{"compound": "Pb3Sr5F", "space_group": "Fmmm, no. 69", "system": "point defect Sb_Pb (9-fold site), site fraction 1/12", "method": "r²SCAN", "D(E) averaged from about 0.4 eV below to about 0.4 eV above E_F [states/eV per atom]": 0.506}
{"compound": "W2VB2", "space_group": "P4/mbm, no. 127", "system": "point defect C_B, site fraction 1/12", "method": "r²SCAN", "D(E) averaged from about 0.4 eV below to about 0.4 eV above E_F [states/eV per atom]": 0.433}
{"compound": "RhRuCaC2", "space_group": "I-4m2, no. 119", "method": "HSE06", "D(E) averaged from about 0.4 eV below to about 0.4 eV above E_F [states/eV per atom]": 0.229}
{"compound": "Sc4ZrN4", "space_group": "I4/m", "system": "Bi substituting for Sc, 1 in 16", "method": "r2SCAN+SOC", "D(E) averaged from about 0.4 eV below to about 0.4 eV above E_F [states/eV per atom]": 0.348}